DFT results

Task: estimate the TASK result for AsS (C2/c) (at 3 gigapascals).
Answer: calculated VBM–CBM gap 1.53 eV
Experimentally, AsS (realgar, P21/c) at ambient pressure has a band gap of 2.5 eV.

Task: estimate the DFT-HSE06 result for AgSi<sub>2</sub>As<sub>3</sub> (Cc).
Answer: calculated VBM–CBM gap 0.51 eV

Q: What does DFT-PBEsol give for Hf<sub>2</sub>ZrCo<sub>4</sub>Ge<sub>2</sub>Si<sub>2</sub> (Immm)?
A: The calculated VBM–CBM gap is 0.00 eV.

Task: estimate the DFT-r2SCAN result for Sr2Fe4GeP3 (Amm2) (+2.25% shear strain between [100] and [010]).
Answer: calculated VBM–CBM gap 0.00 eV

Task: estimate the DFT-r2SCAN result for Ir<sub>2</sub>InB (Cmcm) (uniaxial [010] strain of +0.5%).
Answer: calculated VBM–CBM gap 0.00 eV

Task: estimate the DFT (LDA) result for Ga<sub>3</sub>Al<sub>3</sub>N<sub>4</sub>Sb<sub>2</sub> (P3m1).
Answer: calculated VBM–CBM gap 0.00 eV

Q: What does GW (G₀W₀@r2SCAN) give for Ca3ZnO4 (Amm2)?
A: The calculated VBM–CBM gap is 4.10 eV.

Task: estimate the DFT-HSE06 result for Cu4Hg2SnGeSe8 (Amm2) (+0.75% shear strain between [010] and [100]).
Answer: calculated VBM–CBM gap 0.40 eV